First-principles data

- ordered Mg₀.₅Zn₀.₅S [P3m1], (112̄0)-oriented surface, 7.8 Å thick film: PBEsol+D3 (remark: doubtful: it includes the strain energy of another functional's geometry) surface energy 0.67 J/m2